ε-FeSi [P213], (001) face, slab thickness = 4.5 Å; rev-vdW-DF2 (remark: doubtful: it includes the strain energy of another functional's geometry); surface energy γ 2.32 J m-2
MgZnO2 [Pmmn], (100) surface, 4.6 Å film; rigid-ion Morse (force field); surface energy γ 2.02 J m-2
rhombohedral gallium aluminum oxide (GaAlO3) [R3c], (11-20) face, slab thickness = 4.9 Å; PET-OMat-S (machine-learned potential); surface energy γ 1.47 J m-2
monoclinic MoGeSi [P21/m], (010) face, slab thickness = 6.8 Å; PBE; surface energy γ 1.92 J m-2